| crystal | symmetry | case | lab value | functional | remark | result |
|---|---|---|---|---|---|---|
| fcc Cu | - | (110) surface plane, 7.6 Å film | Cu (Fm-3m): mean surface energy 1.65 J/m² | GGA-PBE | doubtful: it includes the strain energy of another functional's geometry | specific surface energy 1.5 J/m² |
| hexagonal TaPbSe2 | P-6m2, hexagonal | (11-20) surface plane, 3.5 Å film | bulk TaPbSe2 (P-6m2): band gap 0 eV (a metal, no gap) | GGA-PBEsol | - | calculated energy band gap 0.0 eV |
| hexagonal Ta2NbP3 | P-62m, hexagonal | (10-10) surface plane, 9.9 Å film | - | r²SCAN | - | work function φ 4.3 eV |
| monoclinic HfTiS4 | Pc, monoclinic | - | - | r²SCAN | - | unit-cell edge length a 6.002 angstrom; unit cell dimension b 6.188 angstrom; c-axis length 6.241 angstrom |
| tetragonal SrCo2As2 | I4/mmm, tetragonal | - | - | GGA-PBE | - | formation enthalpy -0.6 eV per atom |
| β-Y2Si2O7 | C2/m, monoclinic | neutral native Y interstitial, 33-atom cell | - | AM05 | - | net spin magnetization integrated over the cell 0.938 μ_B; maximum local spin moment 0.176 μ_B |
| monoclinic Sn2PtS3Se3 | Cm, monoclinic | - | - | PBE0 | - | calculated largest energy gap near the Fermi level 2.487 eV; calculated highest occupied to lowest unoccupied eigenvalue gap 2.487 eV |
| trigonal Cd4Hg2SSe5 | P3m1, trigonal | neutral Se antisite on the Hg site (next to 1 S and 3 Se), 36-atom cell, from the pure elements | - | vdW-DF-cx | doubtful: it includes the strain energy of another functional's geometry | ΔEf 1.8 eV |
| trigonal In5GaN6 | P31m, trigonal | Zn incorporated on the In sublattice (site 2 of 2), 1 in 15 | - | r²SCAN | - | substitution energy 1.6 eV |
| rhombohedral Cd2Zn3S4Se | R3m, rhombohedral | (11-20) surface plane, 6.0 Å film | - | LDA | doubtful: it includes the strain energy of another functional's geometry | specific surface energy 0.6 J/m² |
| orthorhombic HfSn3O8 | Cmmm, orthorhombic | (010) surface plane, 6.9 Å film | - | r²SCAN | - | VBM depth below vacuum 8.0 eV |
| rhombohedral YSc2AlN4 | R3m, rhombohedral | (11-20) surface plane, 6.3 Å film | - | LDA | - | mean nearest-neighbor separation 1.996 angstrom; separation of the film's two opposite outermost atomic planes 5.208 angstrom; shortest nearest-neighbor distance 1.839 angstrom |
| rhombohedral TiSiC2 | R3m, rhombohedral | neutral native Ti interstitial, 28-atom cell, from the pure elements | - | GGA-PBE | - | ΔEf 2.2 eV |
| monoclinic H4MnO2Cl2 | C2/m, monoclinic | - | - | GGA-PBE | - | mean interatomic distance between chlorine and its 2 nearest neighbouring atoms 2.224 angstrom |
| tetragonal Ni3S4 | I4_1/amd, tetragonal | - | - | LDA | - | electronic density of states near the Fermi level (within about 0.4 eV) 0.608 states/eV per atom |
| FeTaO4 | Cmcm | - | - | SCAN | doubtful: it includes the strain energy of another functional's geometry | formation enthalpy -2.3 eV per atom |